DFT results

Compound & Symmetry & Method & Birefringence in HSE06 & Refractive index in HSE06 & lab value \\
\hline
AlN & P4332 & HSE06, on the structure from r²SCAN, of the electrons alone, at long wavelengths & 0.000 & 1.840 & AlN (phase not stated): refractive index 2.2 (visible light) \\
ZrI2 & P63/mmc & HSE06, on the structure from r²SCAN+D4, of the electrons alone, at long wavelengths & 1.491 & 3.322 & - \\
antipolar orthorhombic HfO2 & - & HSE06, on the structure from r²SCAN, of the electrons alone, at long wavelengths & 0.046 & 2.108 & HfO2 (phase not stated): refractive index 2.122 (at 589 nm) \\
RhPS & Pca21 & HSE06, on the structure from r²SCAN+rVV10, of the electrons alone, at long wavelengths & 0.031 & 3.666 & - \\
AlLiO2 & R-3m & HSE06, on the structure from r²SCAN, of the electrons alone, at long wavelengths & 0.087 & 1.658 & AlLiO2 (phase not stated): refractive index 1.6038 (at 589 nm, least principal value) \\
SrGe5(P2Se6)3 & Pc & HSE06, on the structure from r²SCAN+rVV10, of the electrons alone, at long wavelengths & 0.228 & 2.765 & - \\
Gd2Po4O11 & C2/c & HSE06, on the structure from r²SCAN, of the electrons alone, at long wavelengths & 0.083 & 2.362 & - \\
SnHfO3 & R3m & HSE06, on the structure from r²SCAN, of the electrons alone, at long wavelengths & 0.070 & 2.222 & - \\